{"compound": "MgTh", "space_group": "No. 129", "method": "PBEsol", "volumetric mass density [g/cm^3]": 7.82, "energy relative to competing phases [meV atom⁻¹]": 48, "Fermi-level density of states [per eV per atom]": 0.81}
{"compound": "Pr3PdPt2Al3", "space_group": "P-62m", "method": "isotropic Eliashberg theory in r²SCAN", "isotropic Eliashberg Tc [K]": 1.3}
{"compound": "Al2CNOSc", "space_group": "No. 166", "method": "rev-vdW-DF2", "volume per atom [A^3/atom]": 11}
{"compound": "BaGe2O5", "space_group": "Cmce", "method": "r²SCANh", "volume per atom [A^3/atom]": 12}
{"compound": "Fe5Ge", "space_group": "No. 164", "system": "(01-12) facet", "method": "r2SCAN", "electron work function [eV]": 4.7}
{"compound": "GaS2", "space_group": "No. 2", "method": "HSE06", "calculated Eg [eV]": 2.1}
{"compound": "AsBeLi", "space_group": "No. 129", "method": "HSE06", "net spin moment [μB per atom]": 0.0}
{"compound": "ScTi4N4", "space_group": "I4/m", "method": "r2SCAN", "volumetric mass density [g/cm^3]": 4.94, "energy relative to competing phases [meV atom⁻¹]": 38, "E_coh [eV per atom]": 6.48, "Fermi-level density of states [per eV per atom]": 0.32}
{"compound": "Ag2GeHgS3Se", "space_group": "No. 8", "system": "(11-1) facet", "method": "r2SCAN", "surface energy σ [J/m2]": 0.3}
{"compound": "defect chalcopyrite CdGa2Se4", "method": "Boltzmann equation in r²SCAN", "coherence fraction κC/(κP + κC) at room temperature from r2SCAN BTE calculations [%]": 1.06, "κL anisotropy (max/min) at room temperature from the r²SCAN phonon BTE": 1.15, "lowest directional κL at room temperature (r2SCAN, phonon BTE) [W/mK]": 4.65, "mean ratio of phonon line width to phonon frequency at room temperature (DFT-BTE, r2SCAN) [%]": 0.98, "directionally averaged lattice contribution to the thermal conductivity at room temperature (DFT, r2SCAN) [W/mK]": 4.88}
{"compound": "Cd2Si2BiAs3", "space_group": "C2", "method": "r2SCAN", "lattice contribution to the thermal conductivity at room temperature, maximized over direction (Boltzmann equation, r2SCAN functional) [W/mK]": 3.98}
{"compound": "La2MgO6Ti", "space_group": "No. 14", "method": "HSE06", "lattice thermal conductivity along the a axis at room temperature from the Boltzmann transport equation with HSE06 [W/mK]": 4.79, "HSE06 phonon thermal conductivity in the b direction at room temperature from Boltzmann transport theory [W/mK]": 3.86, "BTE-predicted c-direction phonon thermal conductivity κph at room temperature in HSE06 [W/mK]": 4.73, "Λ at κ_cum/κL = 0.5 (HSE06 phonon BTE, 300 K) [nm]": 76.3, "orientation-averaged phonon thermal conductivity at room temperature excluding phonon-isotope scattering (BTE with the HSE06 hybrid functional) [W/mK]": 4.37, "four-phonon scattering rate normalized to the total rate for heat-carrying phonons at room temperature (BTE at the HSE06 level) [%]": 5.0}